{"formula": "(-111)-oriented monoclinic ZrO2 after surface hydroxylation (4.5 × 10¹⁴ OH/cm² in bridging sites)", "case": "surface O atom (bonded to 3 Zr, and to Ta of the adsorbate; 0.9 Å below the adsorbate-free surface's top heavy atom) beside the adsorbed product of the step O-H* + Ta(NtBu)(NEt2)3 → O-Ta(NtBu)(NEt2)2* + HNEt2, at a coverage of 0.75/nm²", "xc": "r2SCAN ΔSCF on r2SCAN+rVV10 geometries", "remark": "its lab check passed, but had no case like this; the product may have lower forms", "O 1s binding energy (referenced to the vacuum level of the adsorbate-free surface, calibrated to one measured line) [eV]": 534.61, "oxygen 1s core-electron binding energy shift (ΔCEBE) from the same level in the substrate [eV]": -0.05, "O 1s CLS in the initial-state approximation, relative to the substrate peak [eV]": 0.05, "final-state (screening) contribution to the O 1s binding energy shift from the substrate line [eV]": -0.10}
{"formula": "Ni(Me-amd)2 adsorbed on Al/Ni-terminated NiAl(110) precovered with 2.4 Me-amd per nm²", "case": "1.64 nm² cell, Me-amd: N,N'-dimethylacetamidinate", "xc": "r2SCAN+rVV10//rev-vdW-DF2", "remark": "the same calculation in rev-vdW-DF2 missed its lab check on clean surfaces; an adsorbed state may be short-lived", "E_ads (negative if bound) [eV]": -1.98}
{"formula": "a-GaZnO (Ga:Zn = 2:1)", "case": "O atom (bonded to 2 Ga and 1 Zn at 1.79 to 1.90 Å), defect-free quenched configuration #4", "xc": "r2SCAN with semicore states", "remark": "such values missed their lab check; a learned potential made the glass", "oxygen-17 quadrupolar coupling C_Q [MHz]": 5.54}
{"formula": "initially bare Rh(111), after adsorbing 8.0 F per nm²", "case": "0.75 nm² cell", "xc": "r2SCAN+rVV10", "remark": "from a provisional projection; r2SCAN+rVV10's magnetism here may be an artefact", "avg. ICOHP (Rh–Rh back bonds, intact), before modification, surface Rh binding 1 added F [eV]": -1.27, "mean ICOHP of the intact Rh–Rh back bonds after modification, for surface Rh bonded to 1 added F [eV]": -1.18}
{"formula": "zinc blende AlN with In on 4.17% of the cation sites and Gd on 4.17% of the cation sites", "case": "stress-free, one quasi-random Al44In2Gd2N48 cell", "xc": "r2SCAN", "remark": "not checked against measurements", "energy referenced to the wurtzite polymorph [meV per formula unit]": 48.3}
{"formula": "4H-SiC", "sg": "P63mc", "case": "vacancy of Si next to interstitial F, 4H polytype, charge -1, Cs symmetry, atom: the defect's F, with 1 C as neighbours", "xc": "RPBE at r2SCAN's lattice", "remark": "the ground state's spin is unsure", "Einstein frequency along the stiffest axis (all other atoms fixed) [cm-1]": 596}
{"formula": "amorphous-phase CaMgSi2O6", "case": "reaction Ca-O + NH3 → Ca-NH2 + H-O of one molecule with one Ca-O bond, representative site with a 2.41 Å Ca–O bond, target Ca bound to 7 O, leaving O bound to 1 Si and 3 Ca inclined at 98°, 101° and 161° to the bond, pristine site without the molecule", "xc": "r2SCAN+rVV10", "remark": "a learned potential made the glass", "atoms-in-molecules (AIM) charge on the Ca undergoing attack [e]": 1.62, "q_Bader(leaving O) [e]": -1.60}
{"formula": "hafnium orthosilicate", "sg": "I4_1/amd, No. 141", "case": "Pd_{i}, at the global minimum of its migration energy profile", "xc": "HSE06", "remark": "not checked against measurements", "defect relaxation volume for q = 0 [Å^3]": 10.7}
{"formula": "aqueous ligand substitution [Ta(C2O4)2(OH)2(H2O)]⁻ + C2H2O4 → [Ta(C2O4)3(H2O)2]⁻ + H2O", "case": "ligand, in any protonation state: oxalate", "xc": "r2SCAN-D4/SMD//B3LYP-D4 with 12 explicit outer waters", "remark": "not checked against measurements, and ωB97M-V/SMD's mean absolute error on binding constants is 2.5 log units; a species may have a lower form", "log10 equilibrium constant (25 °C)": 2.2}
{"formula": "TaH(CH3)3Cl + SiH4 → TaH2(CH3)3 + SiH3Cl (gas-phase ligand exchange)", "xc": "ωB97X-D3(BJ)", "entropy of activation at 298 K and 1 bar (singlet pathway, from separated reactants) [J/(mol K)]": -152.4, "ΔE_ZPE (singlet TS minus separated reactants) [kJ/mol]": 7.6}
{"formula": "reaction Al(CH3CH(CH2)CH3)3Cl* → Al(CH3CH(CH2)CH3)2Cl* + CH3CH(CH2)CH3* on Al/Cu-terminated θ-CuAl2(101)", "xc": "r2SCAN+rVV10//rev-vdW-DF2", "remark": "the same calculation in rev-vdW-DF2 missed its lab check", "E_TS − E_IS, with the adsorbed reactant as initial state [eV]": 0.17}
{"formula": "Pr-substituted polar orthorhombic HfO2 with Pr on 18.8% of cation sites and 4.69% of the O sites vacant to compensate it", "case": "zero stress, single Hf26Pr6O61 SQS, single domain, axis 1 ∥ long axis, axis 3 ∥ P (fluorite reference)", "xc": "LDA", "remark": "not checked against measurements; the polar phase is strongly distorted", "elastic stiffness C44 [GPa]": 79, "elastic stiffness C55 [GPa]": 74, "elastic stiffness C66 [GPa]": 93}